Simulation summary

| Formula | Symmetry | System | Method | Remark | Result |
|---|---|---|---|---|---|
| ordered In0.25Ga0.5Al0.25Sb | I-4 | neutral antimony on the aluminum site (Sb_{Al}), 32-atom cell | DFT (r2SCAN) | - | average outward displacement of the defect's nearest neighbors 0.245 Å; maximum change in position of a host atom 0.245 Å |
| BaMnAs2O8 | C2/m | (100) surface, 12.1 Å film | HISS | not the ground state | valence band maximum below the vacuum level 8.13 eV |
| CuAlI4 | I-4 | indium replacing aluminum (In_{Al}), 1 in 5 | WC | - | computed max. energy gap near E_F 1.777 eV; computed gap between the highest occupied and lowest unoccupied levels 1.777 eV |
| ordered Mg0.8Cd0.2Te | R3m | (11-20) facet, 4.6 Å film | hybrid DFT (HSE06) | - | mean nearest-neighbour (NN) spacing 2.721 Å; z_max − z_min of the slab's atomic positions 2.853 Å; minimum distance between any two atoms 2.713 Å |
| Ir3Ni | Pmmm | - | DFT (PBEsol) | - | v_t (polycrystal) 3.061 km/s; elastic Debye temperature θ_D 429.0 K |
| ordered Ga0.6Al0.4P0.4Sb0.6 | R3m | (11-20) facet, 8.3 Å film | r2SCAN+SOC | doubtful: it includes the strain energy of another functional's geometry | γ_surf 0.57 J/m² |
| Ti2VCN2 | I4/mmm | (110) surface, 8.3 Å film | DFT (r2SCAN) | - | electronic DOS in a window of about ±0.2 eV centered on the Fermi energy 0.474 states/eV per atom |
| In3NAsSb | Cm | - | PET-OMat-S (machine-learned potential) | - | elastic Debye temperature θ_D 218.9 K |
| orthorhombic BaTiO3 | - | lutetium replacing barium (Lu_{Ba}), 25% Lu | TM | doubtful: the moment doesn't fit the electron count, so bands are partly filled on this k-mesh | M_tot per cell 0.570 Bohr magnetons; highest spin magnetic moment among all atomic sites 0.146 Bohr magnetons |
| PbSn4Se5 | C2/m | (100) facet, 6.1 Å film | DFT (r2SCAN) | doubtful: the cells may differ in a second way, such as a distortion that only some of them made, so their differences needn't come from the stated change | γ_surf 0.31 J/m² |
| Ga2AlP2Sb | Cm | (010) facet, 4.0 Å film | hybrid DFT (HSE06) | - | mean nearest-neighbour (NN) spacing 2.346 Å; z_max − z_min of the slab's atomic positions 3.136 Å; minimum distance between any two atoms 2.288 Å |
| CrSnO2 | R-3m | fluorine replacing oxygen (F_{O}), 1 in 14 | DFT (r2SCAN) | - | ΔE_sub 0.00 eV |